crystal, system, method, remark, result
Ga/Gd co-substituted wurtzite AlN with cation-site fractions of 4.17% Ga and 4.17% Gd, "zero pressure, single Al₄₄Ga₂Gd₂N₄₈ SQS realization, lowest switching path found with all atoms free to move independently, 48 f.u.", PBEsol, not checked against measurements, ΔEsw (switching barrier) 84.9 meV per formula unit
Pca2₁ ZrO₂ with 3.12% V on cation sites and 1.56% N on anion sites, "zero external stress, single Zr₃₁VO₆₃N SQS cell, concerted ferroelectric switching by O migration across the cation layers via Pbcm", r2SCAN, not checked against measurements, "ΔEsw (switching barrier) 139.5 meV per formula unit; ΔE(reversed − initial), same dopant site occupancy 0.1 meV per formula unit; spontaneous polarization Ps (half the switched charge along c) 70.9 μC/cm²"
Sc-substituted polar orthorhombic Hf₀.₅Zr₀.₅O₂ with Sc on 12.5% of cation sites and 3.12% of the O sites vacant to compensate it, "(001) film, -2% biaxial strain, Hf₁₄Zr₁₄Sc₄O₆₂ SQS cell, homogeneous polarization switching via Pbcm with O crossing the cation planes", PBEsol, not checked against measurements; the polar phase is strongly distorted, "ΔEsw (switching barrier) 157.2 meV per formula unit; ΔE(reversed − initial), same dopant site occupancy 17.9 meV per formula unit; spontaneous polarization Ps (half the switched charge along c) 75.4 μC/cm²"
polar orthorhombic (Pca21) HfO2 with Y on 6.25% of the cation sites and V on 6.25% of the cation sites, "stress-free, one quasi-random Hf28Y2V2O64 cell, lowest unconstrained path found for polarization reversal in 32 formula units", HSE06 on r²SCAN+rVV10 geometries, not checked against measurements; the saddle is unconfirmed, ΔEsw (switching barrier) 6.9 meV per formula unit
polar orthorhombic (Pca21) ZrO₂ with Sc on 6.25% of the cation sites and V on 6.25% of the cation sites, "σ = 0, Zr₂₈Sc₂V₂O₆₄ SQS (one configuration), homogeneous P reversal through P4_2/nmc", PBEsol, not checked against measurements, "ΔEsw (switching barrier) 14.3 meV per formula unit; ΔE(reversed − initial), same dopant site occupancy 0.6 meV per formula unit; spontaneous polarization Ps (half the switched charge along c) 44.5 μC/cm²"
In-doped wurtzite GaN with In on 8.33% of cation sites, "(0001) thin film, -3% epitaxial strain, one Ga₄₄In₄N₄₈ SQS supercell, lowest unconstrained path found for ferroelectric switching of 48 f.u.", r²SCAN+rVV10, not checked against measurements, ΔEsw (switching barrier) 134.5 meV per formula unit
polar orthorhombic (Pca21) Hf0.5Zr0.5O2 with Sr on 3.12% of the cation sites and compensating vacancies on 1.56% of the O sites, "(001) film at +1% biaxial strain, one quasi-random Zr16Hf15SrO63 cell, uniform polarization reversal with oxygen crossing the cation planes, through Pbcm", PBEsol, not checked against measurements, "ΔEsw (switching barrier) 151.3 meV per formula unit; ΔE(reversed − initial), same dopant site occupancy 0.6 meV per formula unit; spontaneous polarization Ps (half the switched charge along c) 66.1 μC/cm²"
polar orthorhombic (Pca21) Hf₀.₅Zr₀.₅O₂ with La on 6.25% of the cation sites and W on 3.12% of the cation sites, "σ = 0, Zr₁₅Hf₁₄La₂WO₆₄ SQS (one configuration), homogeneous P reversal through P4_2/nmc", PBEsol, not checked against measurements, "ΔEsw (switching barrier) 35.3 meV per formula unit; ΔE(reversed − initial), same dopant site occupancy -8.9 meV per formula unit; spontaneous polarization Ps (half the switched charge along c) 51.3 μC/cm²"
wurtzite ZnO with Na on 8.33% of the cation sites and In on 8.33% of the cation sites, "stress-free, one quasi-random Zn40Na4In4O48 cell, lowest unconstrained path found for polarization reversal in 48 formula units", r2SCAN, not checked against measurements, ΔEsw (switching barrier) 51.7 meV per formula unit
Ca-substituted polar orthorhombic HfO₂ with Ca on 6.25% of cation sites and 3.12% of the O sites vacant to compensate it, "uniform switching with polar-spacer interchange, (001) film, ε_biax = 0%, one quasirandom Hf₃₀Ca₂O₆₂ cell", LDA, not checked against measurements, "ΔEsw (switching barrier) 67.8 meV per formula unit; ΔE(reversed − initial), same dopant site occupancy 47.7 meV per formula unit; spontaneous polarization Ps (half the switched charge along c) 49.4 μC/cm²"
Pca2₁ ZrO₂ with 3.12% Al on cation sites and 1.56% Cl on anion sites, "zero pressure, single Zr₃₁AlO₆₃Cl SQS realization, lowest switching path found with all atoms free to move independently, 32 f.u.", r²SCAN+rVV10, not checked against measurements, ΔEsw (switching barrier) 34.0 meV per formula unit
In-substituted polar orthorhombic HfO₂ with In on 6.25% of cation sites and 1.56% of the O sites vacant to compensate it, "(001) thin film, 0% epitaxial strain, one Hf₃₀In₂O₆₃ SQS supercell, lowest unconstrained path found for ferroelectric switching of 32 f.u.", r2SCAN, not checked against measurements; the path passes a structure below both polar states, ΔEsw (switching barrier) 39.1 meV per formula unit
polar orthorhombic (Pca21) HfO2 with Ba on 3.12% of the cation sites and Ta on 6.25% of the cation sites, "stress-free, one quasi-random Hf29Ta2BaO64 cell, uniform polarization reversal through the tetragonal structure", LDA, not checked against measurements, "ΔEsw (switching barrier) 65.8 meV per formula unit; ΔE(reversed − initial), same dopant site occupancy -6.8 meV per formula unit; spontaneous polarization Ps (half the switched charge along c) 56.8 μC/cm²"
Cd-doped wurtzite ZnO with Cd on 8.33% of cation sites, "(0001) epitaxial film, biaxial strain of -2%, alloy modelled by one Zn₄₄Cd₄O₄₈ SQS, spatially uniform P reversal passing through hexagonal BN-like layers", PBEsol, not checked against measurements, "ΔEsw (switching barrier) 319.5 meV per formula unit; ΔE(reversed − initial), same dopant site occupancy 0.0 meV per formula unit; spontaneous polarization Ps (half the switched charge along c) 92.4 μC/cm²"
wurtzite Al₀.₇₅Sc₀.₂₅N with hafnium substituted on 6.25% of cation sites and a compensating cation-vacancy concentration of 2.08% of cation sites, "(0001) epitaxial film, biaxial strain of -3%, alloy modelled by one Al₃₂Sc₁₂Hf₃N₄₈ SQS, spatially uniform P reversal passing through hexagonal BN-like layers", r²SCAN+rVV10, not checked against measurements, "ΔEsw (switching barrier) 390.6 meV per formula unit; ΔE(reversed − initial), same dopant site occupancy 10.7 meV per formula unit; spontaneous polarization Ps (half the switched charge along c) 119.8 μC/cm²"
wurtzite Al0.67Sc0.33N with Ca on 8.33% of the cation sites and Ti on 8.33% of the cation sites, "stress-free, one quasi-random Al24Sc16Ti4Ca4N48 cell, lowest unconstrained path found for polarization reversal in 48 formula units", PBEsol, not checked against measurements, ΔEsw (switching barrier) 22.3 meV per formula unit
Ba-substituted polar orthorhombic ZrO₂ with Ba on 6.25% of cation sites and 3.12% of the O sites vacant to compensate it, "(001) thin film, +2% epitaxial strain, one Zr₃₀Ba₂O₆₂ SQS supercell, lowest unconstrained path found for ferroelectric switching of 32 f.u.", HSE06 on r²SCAN+rVV10 geometries, not checked against measurements, ΔEsw (switching barrier) 50.8 meV per formula unit
wurtzite ZnO with aluminum substituted on 12.5% of cation sites and a compensating cation-vacancy concentration of 6.25% of cation sites, "zero pressure, single Zn₃₉Al₆O₄₈ SQS realization, lowest switching path found with all atoms free to move independently, 48 f.u.", r2SCAN, not checked against measurements, ΔEsw (switching barrier) 32.3 meV per formula unit
wurtzite AlN with zirconium substituted on 6.25% of cation sites and a compensating cation-vacancy concentration of 2.08% of cation sites, "(0001) epitaxial film, biaxial strain of -2%, alloy modelled by one Al₄₄Zr₃N₄₈ SQS, spatially uniform P reversal passing through hexagonal BN-like layers", PBEsol, not checked against measurements, "ΔEsw (switching barrier) 433.9 meV per formula unit; ΔE(reversed − initial), same dopant site occupancy 0.2 meV per formula unit; spontaneous polarization Ps (half the switched charge along c) 135.6 μC/cm²"
Er-substituted polar orthorhombic Hf₀.₅Zr₀.₅O₂ with Er on 6.25% of cation sites and 1.56% of the O sites vacant to compensate it, "uniform switching with polar-spacer interchange, (111) film, ε_biax = 0%, one quasirandom Hf₁₅Zr₁₅Er₂O₆₃ cell", PBEsol, not checked against measurements, "ΔEsw (switching barrier) 46.2 meV per formula unit; ΔE(reversed − initial), same dopant site occupancy 15.8 meV per formula unit; spontaneous polarization Ps (half the switched charge along c) 49.4 μC/cm²"
Sc-substituted polar orthorhombic HfO₂ with Sc on 6.25% of cation sites and 1.56% of the O sites vacant to compensate it, "(111)-oriented film at -3% epitaxial strain, biaxial, one Hf₃₀Sc₂O₆₃ special quasirandom structure, uniform switching through the t-phase", r2SCAN, not checked against measurements, "ΔEsw (switching barrier) 35.0 meV per formula unit; ΔE(reversed − initial), same dopant site occupancy 0.6 meV per formula unit; spontaneous polarization Ps (half the switched charge along c) 52.9 μC/cm²"
substoichiometric polar Pca2_1 ZrO₂ with uncompensated oxygen vacancies occupying 3.12% of the O sublattice, "(001) film at 0% biaxial strain (Zr₃₂O₆₂ cell), uniform switching through the Pbcm phase, oxygen moving across the cation layers", LDA, not checked against measurements, "ΔEsw (switching barrier) 104.7 meV per formula unit; ΔE(reversed − initial), same dopant site occupancy 2.5 meV per formula unit; spontaneous polarization Ps (half the switched charge along c) 63.6 μC/cm²"
wurtzite AlN with Be on 16.7% of the cation sites and Ge on 16.7% of the cation sites, "stress-free, one quasi-random Al32Be8Ge8N48 cell, uniform polarization reversal through the layered hexagonal structure", HSE06 on r²SCAN+rVV10 geometries, not checked against measurements, ΔEsw (switching barrier) 323.5 meV per formula unit
polar o-HfO₂ with 12.5% of the cations replaced by Ce, "(001)-oriented film at -2% epitaxial strain, biaxial, one Hf₂₈Ce₄O₆₄ special quasirandom structure, uniform switching through the t-phase", HSE06 on r²SCAN+rVV10 geometries, not checked against measurements, ΔEsw (switching barrier) 53.8 meV per formula unit